First-principles data

HSE06 run on m-zirconium dioxide, Fe_i, at the lowest point of the migration energy curve (remark: a rival form or path lies close; not checked against measurements) finished: relaxation volume ΔV_rel of the +3 charge state, Fermi energy at the valence band edge = 8.3 Å³, relaxation volume in charge state +3 with the Fermi level at the conduction band minimum = 6.6 Å³
DD-r2SCAN run on ordered Hf0.5Zr0.5O2 in Pc, Ga_Hf–C_O center, ordered phase of the alloy, minimum-energy defect configuration at each q (remark: not checked against measurements) finished: relaxation volume ΔV_rel of the +3 charge state, Fermi energy at the valence band edge = 7.1 Å³, relaxation volume in charge state +3 with the Fermi level at the conduction band minimum = 13.6 Å³, gradient of formation energy against tensile biaxial strain, (001) plane, charge +3, p-type limit (EF at VBM) = -240 meV/%, dE^f/dε under [100] uniaxial tension, charge state +3, EF = EV = -200 meV/%
DD-r2SCAN run on cubic yttria in Ia-3, v_O–Zr_Y center, most favourable atomic arrangement for each defect charge (remark: not checked against measurements) finished: relaxation volume ΔV_rel of the +1 charge state, Fermi energy at the valence band edge = -5.6 Å³, relaxation volume in charge state +1 with the Fermi level at the conduction band minimum = -1.0 Å³, minimum dE_f/dε over defect orientations for biaxial tensile strain in the (001) plane, q = +1, EF at the VBM = 51 meV/%, largest (most positive) strain derivative of the formation energy among defect orientations, (001) biaxial tension, charge state +1, Fermi level at the valence band maximum = 60 meV/%, lowest slope of formation energy vs. tensile strain among defect orientations, uniaxial stress along [110], charge +1, Fermi level at the valence band maximum = 2 meV/%, upper limit over orientations of the formation energy vs. tensile strain slope, uniaxial stress along [110], charge +1, Fermi energy at the valence band edge = 39 meV/%
PBEsol run on Si2N2O in Cmc21, interstitial Fe, in the lowest form on its migration path (remark: not checked against measurements) finished: relaxation volume ΔV_rel of the +2 charge state, Fermi energy at the valence band edge = -14.4 Å³, relaxation volume in charge state +2 with the Fermi level at the conduction band minimum = 6.4 Å³